First-principles data

SiO<sub>2</sub>(101) (α-cristobalite, 4.9 single silanols/nm²), band of the Si-O stretch of OH bonded to Si (mixed with the motion of the slab's own bonds; bend of OH bonded to Si; 5 modes per cell) at the reacting site before the step Ta-O-H* + HfCl4 → Ta-O-HfCl3* + HCl (earlier: TaCl5 binds at O-H and loses Cl as HCl, then H2O replaces the grafted group's Cl with OH, releasing HCl (four times)), 1.6 nm² cell
functional: PBEsol
average length of the bonds undergoing the stretching vibration: 1.635 angstrom

vacancy-compensated monoclinic P21/c ZrO<sub>2</sub> (12.5 cation% Al, 3.12% of O sites vacant) with the dopants in successively filled adjacent cation layers perpendicular to [010] of the polar phase, stress-free, Zr28Al4O62 cell
functional: LDA
remark: not checked against measurements; the monoclinic phase is strongly distorted
calculated bandgap energy (counting any defect levels): 3.71 eV